crystal, symmetry, case, functional, remark, result
an O vacancy near the interface of amorphous Al2O3 on amorphous InGaZn4O7, -, "5.0 Å into the amorphous InGaZn4O7 from interface 1, at a site bonded to 1 Ga + 3 Zn", TASK, one site in one model; a metastable level in HSE06; the glass itself may hold the carrier; includes a wider rearrangement of the stack; a lower structure may be missing; the same calculation in HSE06 missed its lab check, "ε(+2/+1) − E_VBM, a-InGaZn4O7 1.55 eV"
amorphous SiO2 with 4.1×10¹⁴ OH/cm², -, "reaction O-H* + Mo(PhEt)2 → O-Mo(PhEt)(PhEt·H)* (Mo(PhEt)2 = bis(ethylbenzene)molybdenum) at a full inhibitor layer of trimethoxy(propyl)silane (bound by Si(nPr)(OMe)3 + H* → SiC5H13O2* + CH4O; 2.8 per nm²), less one molecule per cell,, at a gas pressure of 10 Pa, in a 1.45 nm² simulation cell", transition-state theory on HSE06-D3(BJ)//r2SCAN+rVV10, "not checked against measurements; a spectator ligand has slipped on or left its metal; an unconfirmed saddle; one patch of a glass that a learned potential made; the product can fall back, so it assumes a further step that takes 1 s; the slab has a lower form; with estimated vibrations", "log10 of the net rate per site in s⁻¹ at 150 °C, ignoring competing reactions -22.4; log10 of the net rate per site in s⁻¹ at 250 °C, ignoring competing reactions -21.1; log10 of the net rate per site in s⁻¹ at 350 °C, ignoring competing reactions -20.2"
Sn-substituted rutile TiO2 (1 Sn_Ti per 16-f.u. cell), -, "stress-free, space group Fmmm, the ideal rutile cell's axes a ≤ b", DFT-LDA, the same calculation in r2SCAN+rVV10 missed its lab check; functionals disagree on whether it's polar; undoped rutile TiO2 comes out much too soft, soft phonon frequency for polarization along a 57 1/cm; soft-mode frequency (E ∥ b) 57 1/cm; c-axis soft-mode frequency 74 1/cm; fraction of the a-axis ionic permittivity due to the soft mode 0.23; relative weight of the soft mode in the phonon part of the permittivity (E ∥ b) 0.23; fraction of the c-axis ionic permittivity due to the soft mode 0.35
zinc-blende GeSi, F-43m, "O on Ge's site, ordered model, neutral, O relaxed off the site, like an interstitial beside a vacancy, 1e20 defects/cm³", HSE06 (partly with r2SCAN force constants) + T-matrix and Boltzmann transport, "the same calculation in r2SCAN missed its lab check; from a small supercell, whose images affect the defect strongly; the real, disordered material conducts heat much less well", ⟨τ_ph-def⁻¹⟩ at 0.5 THz (IFC perturbation only) 0.057 ns⁻¹; ⟨τ_ph-def⁻¹⟩ at 1 THz (IFC perturbation only) 1.1 ns⁻¹; ⟨τ_ph-def⁻¹⟩ at 1.5 THz (IFC perturbation only) 11 ns⁻¹; ⟨τ_ph-def⁻¹⟩ at 2 THz (IFC perturbation only) 120 ns⁻¹; ⟨τ_ph-def⁻¹⟩ at 3 THz (IFC perturbation only) 94 ns⁻¹; ⟨τ_ph-def⁻¹⟩ at 4 THz (IFC perturbation only) 120 ns⁻¹
"thermal ALD of Mo on Mo(110) from MoOCl3, then CH3OH", -, "doses: 10 Pa for 2 s then 100 Pa for 10 s, with 5 s purges", a mean-field microkinetic model on RPBE//rev-vdW-DF2 (worse than guessing on published processes), "this model missed its lab check; saturation is unsure, as dense layers rebuild the surface; no growth of Mo; that may be false, as this functional puts deposition too far uphill; not yet steady", net per-cycle Mo growth at 200 °C 0.00 atoms/nm²
non-crystalline In–Ga–Zn oxide with [In]:[Ga]:[Zn] = 1:2:1, -, "O atom (bonded to 2 Ga and 1 Zn; 2.57 Å from the defect) at an O vacancy (charge +2; the missing O was bonded to 2 Ga and 1 Zn; nearest metals Zn at 2.2 Å, Ga at 2.3 Å, Ga at 2.6 Å, Zn at 3.3 Å and Zn at 3.5 Å)", r2SCAN meta-GGA, "not checked against measurements; a learned potential made the glass; without the cell's charged background, about 0.2 eV higher per unit of positive charge; with the core hole its sign may differ", initial-state ΔBE(O 1s) vs. the O mean in the defect-free film 0.26 eV; change in the atom's initial-state O 1s binding energy on introducing the defect 0.72 eV
AlN(10-10) slab with a single H adsorbed on every top-layer N and a single NH2 on every top-layer Al, -, "band of the symmetric N-H stretch of weakly hydrogen-bonded NH2 bonded to Al (4 modes per cell) at the reacting site before the step N-H* + Hf(NMe2)4 → N-Hf(NMe2)3* + HNMe2, simulation cell of 0.9 nm²", GGA-PBEsol, -, average length of the bonds undergoing the stretching vibration 1.029 Å
single nickel solute atom on a substitutional site 4.6 Å below the (100) surface of tungsten, -, -, BEEF-vdW on rescaled rev-vdW-DF2 geometries, the same calculation in rev-vdW-DF2 missed its lab check on pure metals, substitutional formation energy referenced to ferromagnetic solid Ni and to solid W 1.17 eV
glassy Ga2O3, -, "Ga atom (bonded to 4 O; 3.81 Å from the defect) at an O vacancy holding one H (charge +1; as H on metal; the missing O was bonded to 3 Ga; nearest metals Ga at 1.7 Å, Ga at 1.8 Å, Ga at 2.4 Å, Ga at 3.0 Å and Ga at 3.1 Å)", r2SCAN meta-GGA, such values missed their lab check; a learned potential made the glass; includes a lasting rearrangement of the glass, ⁷¹Ga QCC (C_Q) -11.9 MHz; η_Q 0.38
HfZrO4, #7, "substitutional C on the O site, polar orthorhombic phase, Hf and Zr in alternate (001) planes, charge +1, spin 1/2, on the O site with 2 Hf and 2 Zr at a mean 2.19 Å, about C1 symmetry, nucleus: O with 2 Hf at 2.13 to 2.23 Å and 2 Zr at 2.15 to 2.24 Å, 2.79 Å from the atom with the most spin", HSE06 hybrid DFT, this charge is never the stable one, p-orbital spin population in the atom's PAW sphere 0.012 electrons
gaseous BiPh⁻, -, "doublet, anion of: phenylbismuth", ωB97X-D3(BJ), -, center–ligand internuclear distance R(Bi–C) 2.264 Å
"SiH4 on hydroxylated wurtzite ZnO (10-10) with 3.0 on-top OH, 3.0 bridging OH and 3.0 co-adsorbed H2O molecules per nm²", -, "non-dissociative adsorption, θ = 0.75 nm⁻²", r2SCAN+rVV10, -, net atoms-in-molecules (Bader) charge on the adsorbate 0.01 e; vacuum level shift upon adsorption 0.00 eV
Rh, #225, "free-standing [100] nanowire (d = 0.64 nm), 9 atoms in one repeat length", RPBE on rescaled r2SCAN geometries, functionals differ widely on its moments, maximum atomic magnetic moment 0.68 μB; minimum atomic magnetic moment m_min (negative when opposite to the largest moment) 0.41 μB; net total of the atom-resolved magnetic moments (9-atom cell) 4.83 μB
amorphous Ga-Zn oxide (Ga:Zn = 1:1), -, "O atom (bonded to 3 Ga and 1 Zn; to 2 Ga and 1 Zn without the defect; 3.66 Å from the defect) at an O vacancy holding two H (charge +2; as one H on metal and a hydroxyl; the missing O was bonded to 2 Ga and 2 Zn; nearest metals Ga at 1.8 Å, Zn at 2.6 Å, Zn at 2.9 Å, Ga at 3.0 Å and Zn at 3.1 Å)", r2SCAN meta-GGA, "not checked against measurements; a learned potential made the glass; without the cell's charged background, about 0.2 eV higher per unit of positive charge; with the core hole its sign may differ", initial-state ΔBE(O 1s) vs. the O mean in the defect-free film 0.60 eV; change in the atom's initial-state O 1s binding energy on introducing the defect 0.52 eV
amorphous InGaZnO4, -, "O atom (bonded to 1 In, 1 Ga and 1 Zn; 2.59 Å from the defect) at an O vacancy holding one H (charge +1; as H on metal; the missing O was bonded to 2 Ga and 1 Zn; nearest metals Ga at 1.8 Å, Zn at 2.0 Å, Ga at 2.8 Å, In at 2.9 Å and In at 3.4 Å)", r2SCAN meta-GGA, such values missed their lab check; a learned potential made the glass; includes a lasting rearrangement of the glass, ¹⁷O C_Q 5.15 MHz; η_Q 0.40
reaction chain-C6* → 2 CCC* on Ni/Si-terminated NiSi(111), -, chain-C6: a chain of bare carbon atoms, optB88-vdW//rev-vdW-DF2, not checked against measurements; the surface itself rearranges, ΔE_rxn (species adsorbed separately) -0.55 eV
PbTaSe2, #187, crystal structure from r2SCAN, HSE06 + Boltzmann transport with a constant mean free path, the same calculation in r2SCAN missed its lab check; the lattice has imaginary phonons at 295 K in one or more functionals; so anisotropic that a polycrystal's value can lie far from the mean, Hall carrier density at 295 K from the absolute value of the average Hall coefficient 1.39 ×10²² cm⁻³; Hall mobility per nm of mean free path at 295 K 2.31 cm2/V·s
Y on the Ga site at the 180° domain boundary on the (21-30) plane in wurtzite GaN, -, "IDB*, kink density 1 per 2.5 cells, wall displacement via kink migration, charge 0, wall coverage one defect per 87 Å²", r2SCAN on r2SCAN+rVV10 geometries, not checked against measurements, "activation energy for the domain wall to step through the defect (easier direction) 0.846 eV; activation energy for the domain wall to step through the defect (harder direction) 0.860 eV; overall energy barrier for the domain wall to pass the defect, easier direction 1.284 eV; overall activation energy for the domain wall to cross the defect, harder direction 1.366 eV; total barrier to moving the same area of domain wall with no defect present 1.135 eV"
the reaction Ir(EtCp)(chd)* + O* → Ir(cyclo[C(CHCH3)CHCHCHCH])(chd)* + OH* on Ir(211), -, "chd: 1,3-cyclohexadiene", harmonic transition-state theory on optB88-vdW//rev-vdW-DF2, the same calculation in rev-vdW-DF2 missed its lab check on barriers, "200 °C forward rate constant per site at unit coverages, log10(k/s⁻¹) -7.1; 300 °C forward rate constant per site at unit coverages, log10(k/s⁻¹) -3.6; 400 °C forward rate constant per site at unit coverages, log10(k/s⁻¹) -1.2; log10 k_b (s⁻¹ per site, unit coverages) at 300 °C -12.3"
gaseous AuBr⁻, -, "doublet, anion of: gold monobromide", ωB97X-D3(BJ), -, q_Hirshfeld(Au) -0.43 e; q_Hirshfeld(Br) -0.57 e; Hirshfeld spin on Au 0.84; Hirshfeld spin on Br 0.16
the reaction Ti(N(CH3)2)* → Ti(CH3NCH2)* + H* on Al-terminated Al3Ti(110), -, -, harmonic transition-state theory on optB88-vdW//rev-vdW-DF2, "the same calculation in rev-vdW-DF2 missed its lab check on barriers; the program warned about an electronic state; the barrier may be too low, as DFT didn't follow the whole path", log10 k_fwd (s⁻¹) at 200 °C 7.6; log10 k_fwd (s⁻¹) at 300 °C 8.5; log10 k_fwd (s⁻¹) at 400 °C 9.1
reaction Si2* → 2 Si* on Si-terminated PtSi(011) (axes b < a < c), -, -, harmonic transition-state theory on RPBE//rev-vdW-DF2, -, "log10 k_fwd (s⁻¹) at 200 °C 7.5; log10 k_fwd (s⁻¹) at 300 °C 8.5; log10 k_fwd (s⁻¹) at 400 °C 9.2; log10 k_b (s⁻¹ per site, unit coverages) at 300 °C 9.1"
wurtzite AlN alloyed with Ca at 8.33% of the metal sites and O at 8.33% of the non-metal sites, -, "zero stress, one Al44Ca4N44O4 special quasirandom structure (SQS)", HSE06 hybrid DFT, the same calculation in r2SCAN+rVV10 missed its lab check, electromechanical coupling factor kt² 9.2 %
TiN(001)/m-HfO2(010)/TiN(001) stack with 3.7 extra O atoms per nm², -, added C atom (bonded to 5 Ti at 2.08 to 2.13 Å; in the electrode's outer plane) at C on N's site (in the electrode's outer plane) in a stack, r2SCAN meta-GGA, one small model of the interface, Bader charge on C in the ground state -1.74 e
amorphous Al2O3/amorphous SiO2 heterostructure, -, Al atom (bonded to 4 O at 1.74 to 1.82 Å; 2.5 Å from the defect's centre; 0.1 Å into the amorphous Al2O3 from the interface) at interstitial H (charge +1; 1.9 Å into the amorphous SiO2 from the interface) in a stack, r2SCAN ΔSCF on HSE06 geometries, atoms' shifts narrowly missed their lab check; one small model of the interface; the frozen core made Al's shifts 12% off in test molecules, XPS binding-energy shift of Al 2p from the same atom's defect-free value 1.52 eV
amorphous indium zinc oxide with an atomic In:Zn ratio of 1:2, -, "interstitial H (charge 0; as H on metal; nearest metals Zn at 1.8 Å, Zn at 1.8 Å, In at 3.0 Å, In at 3.1 Å and Zn at 3.2 Å)", r2SCAN meta-GGA, not checked against measurements; a learned potential made the glass; the structure isn't a minimum in HSE06; this form is never the stable one in HSE06, "second-moment width √M_2 of the full In, Ga and H ESR hyperfine envelope 12.8 mT; standard deviation of the full EPR spectrum due to In, Ga and H hyperfine splittings excluding the largest-contributing nucleus 4.7 mT; spin participation ratio (as a fraction of a cell of about 160 atoms) 0.071"
TiC, Fm-3m, "Si migration by the vacancy mechanism, on C's site, paired with a vacancy of C, rich limits set by the pure elements or spontaneous vacancies, ignoring other compounds", RPBE on r2SCAN geometries, the same calculation in r2SCAN missed its lab check; diffusion in real samples may be far faster, "E_a for diffusion, equilibrium c_v, Ti-rich 1.83 eV; E_a for diffusion, equilibrium c_v, C-rich 2.33 eV"
Ga on the Al site at the 180° domain boundary on the (11-20) plane in wurtzite AlN, -, "armchair domain wall, defect charge 0, wall area per defect 107 Å², moving as a flat plane", LDA on r2SCAN+rVV10 geometries, not checked against measurements, "activation energy for the domain wall to step through the defect (easier direction) 1.951 eV; activation energy for the domain wall to step through the defect (harder direction) 1.951 eV; overall energy barrier for the domain wall to pass the defect, easier direction 2.054 eV; overall activation energy for the domain wall to cross the defect, harder direction 2.054 eV; total barrier to moving the same area of domain wall with no defect present 1.946 eV"
non-crystalline In–Ga–Zn oxide with [In]:[Ga]:[Zn] = 5:1:6, -, "O atom (bonded to 1 In and 3 Zn; 3.43 Å from the defect) at interstitial H (charge +1; as a hydroxyl; nearest metals Zn at 2.4 Å, Zn at 2.5 Å, In at 2.5 Å, Zn at 2.5 Å and Ga at 2.6 Å)", HSE06 on r2SCAN geometries, such values missed their lab check; a learned potential made the glass, ¹⁷O C_Q 1.87 MHz
dissociative electron capture by SiH(OH) in the gas phase giving SiH + OH⁻, -, -, r2SCAN-D4//ωB97X-D3(BJ), not checked against measurements, reaction threshold energy from thermochemistry at 0 K 3.37 eV
non-crystalline In–Ga–Zn oxide with [In]:[Ga]:[Zn] = 2:2:1, -, "O atom (neighbours Ga at 1.86 Å (which has 4 O), Zn at 2.01 Å (4 O), In at 2.11 Å (6 O)), pristine structure from quench run 2, 1 eV line broadening, absolute energy scale set by the measured peak of ZnO", r2SCAN with half a core hole, not checked against measurements; a learned potential made the glass, "O K-edge absorption cross section at the 1st of 2 peaks 1.10 Mb; O K-edge XANES peak height (absolute cross section, 2nd of 2 peaks) 0.95 Mb"
"SiMe3(OH) adsorbed on hydroxylated monoclinic HfO2(-111), with 2.3 terminal OH and 2.3 bridging OH per nm²", -, "non-dissociative adsorption, θ = 0.76 nm⁻²", r2SCAN+rVV10, -, adsorption-induced deformation energy of the surface 0.34 eV; E(adsorbate in adsorbed geometry) − E(relaxed free adsorbate) 0.15 eV; interaction energy of the deformed adsorbate and surface -2.07 eV; adsorption energy contribution from nonlocal vdW correlation -0.40 eV